Computed values

At the r2SCAN meta-GGA level, SrZr5N7 (Cmcm) shows a mean net atomic charge of Sr from Bader analysis of 1.48 e, a mean net atomic charge of Zr from Bader analysis of 2.24 e and a mean net atomic charge of N from Bader analysis of -1.81 e.
At the r2SCAN meta-GGA level, Zr2WPt (P4/mmm) shows a mean net atomic charge of Zr from Bader analysis of 1.43 e, a mean net atomic charge of W from Bader analysis of -1.21 e and a mean net atomic charge of Pt from Bader analysis of -1.65 e.
According to r2SCAN meta-GGA, Li2Mg2PdAuGa2 (P-4m2) has a mean net atomic charge of Li from Bader analysis of 0.85 e, a mean net atomic charge of Mg from Bader analysis of 1.55 e, a mean net atomic charge of Pd from Bader analysis of -1.93 e, a mean net atomic charge of Au from Bader analysis of -2.11 e and a mean net atomic charge of Ga from Bader analysis of -0.38 e.
At the r2SCAN meta-GGA level, thiospinel CuZr2S4 shows a mean net atomic charge of Cu from Bader analysis of 0.61 e, a mean net atomic charge of Zr from Bader analysis of 2.06 e and a mean net atomic charge of S from Bader analysis of -1.18 e.
According to r²SCAN+rVV10, CsBe2Cl5 (C2) has a mean net atomic charge of Cs from Bader analysis of 0.89 e, a mean net atomic charge of Be from Bader analysis of 1.72 e and a mean net atomic charge of Cl from Bader analysis of -0.87 e.
According to r2SCAN meta-GGA, Ag2CoCr2S6 (C2/m) has a mean net atomic charge of Ag from Bader analysis of 0.39 e, a mean net atomic charge of Co from Bader analysis of 0.84 e, a mean net atomic charge of Cr from Bader analysis of 1.41 e and a mean net atomic charge of S from Bader analysis of -0.74 e.
According to r2SCAN meta-GGA, Y2InSi (P2_1/m) has a mean net atomic charge of Y from Bader analysis of 1.56 e, a mean net atomic charge of In from Bader analysis of -1.32 e and a mean net atomic charge of Si from Bader analysis of -1.80 e.
At the r²SCAN+rVV10 level, BaLaCuTe2S (Cmcm) shows a mean net atomic charge of Ba from Bader analysis of 1.43 e, a mean net atomic charge of La from Bader analysis of 1.75 e, a mean net atomic charge of Cu from Bader analysis of 0.26 e, a mean net atomic charge of Te from Bader analysis of -1.09 e and a mean net atomic charge of S from Bader analysis of -1.25 e.
According to r²SCAN+U+rVV10, NaInTiCl6 (P312) has a mean net atomic charge of Na from Bader analysis of 0.88 e, a mean net atomic charge of In from Bader analysis of 0.91 e, a mean net atomic charge of Ti from Bader analysis of 2.14 e and a mean net atomic charge of Cl from Bader analysis of -0.66 e.
According to r2SCAN meta-GGA, Zr2P (Pnma) has a mean net atomic charge of Zr from Bader analysis of 0.97 e and a mean net atomic charge of P from Bader analysis of -1.95 e.
At the r2SCAN meta-GGA level, Ga2(SeO4)3 (R-3) shows a mean net atomic charge of Ga from Bader analysis of 2.14 e, a mean net atomic charge of Se from Bader analysis of 3.07 e and a mean net atomic charge of O from Bader analysis of -1.12 e.
At the r2SCAN meta-GGA level, ZrCuSn2 (P4/nmm) shows a mean net atomic charge of Zr from Bader analysis of 1.38 e, a mean net atomic charge of Cu from Bader analysis of -0.36 e and a mean net atomic charge of Sn from Bader analysis of -0.51 e.
According to r2SCAN meta-GGA, YScMg2Ag4 (R-3m) has a mean net atomic charge of Y from Bader analysis of 1.64 e, a mean net atomic charge of Sc from Bader analysis of 1.56 e, a mean net atomic charge of Mg from Bader analysis of 1.50 e and a mean net atomic charge of Ag from Bader analysis of -1.55 e.
At the r²SCAN+U level, Sr2MnTaO6 (P2_1/c) shows a mean net atomic charge of Sr from Bader analysis of 1.63 e, a mean net atomic charge of Mn from Bader analysis of 1.87 e, a mean net atomic charge of Ta from Bader analysis of 2.97 e and a mean net atomic charge of O from Bader analysis of -1.35 e.
At the r2SCAN meta-GGA level, VPdAu6 (P4/mmm) shows a mean net atomic charge of V from Bader analysis of 1.26 e, a mean net atomic charge of Pd from Bader analysis of 0.04 e and a mean net atomic charge of Au from Bader analysis of -0.22 e.
At the r²SCAN+rVV10 level, Y4As3Te (P6_3/mmc) shows a mean net atomic charge of Y from Bader analysis of 1.77 e, a mean net atomic charge of As from Bader analysis of -1.90 e and a mean net atomic charge of Te from Bader analysis of -1.39 e.